1. slab model of the monoclinic ZrO2 (-111) surface (P21/c, free-standing, 5 cation layers), at +1.5% biaxial strain, bare: r²SCAN+rVV10 (remark: not checked against measurements) in-plane stress along the 6.86 Å cell edge in the bulk crystal at the same strain (tensile positive) 4.94 GPa, normal stress in the film plane at 90° to the 6.86 Å cell edge for bulk material under identical strain (compression negative) 6.03 GPa, magnitude of the in-plane shear stress along the 6.86 Å cell edge in the bulk crystal at the same strain 0.76 GPa, surface stress along the 6.86 Å cell edge (tensile positive) 3.96 N/m, surface stress f_⊥ (perpendicular to the 6.86 Å cell edge, positive for tension) 2.24 N/m, absolute value of the shear surface stress τ_xy with x parallel to the 6.86 Å lattice vector 0.07 N/m